Compound & Space group & Theory & Lowest q = 0 optical phonon frequency ν_opt (minus sign if imaginary) [cm^-1] \\
\hline
GeBr4 & No. 121 & rev-vdW-DF2 & 38.36 \\